When PuPbTl₂Cl₈ (space group P2/m, no. 10) is calculated with HSE06 hybrid DFT, the computed band gap is 1.5 eV.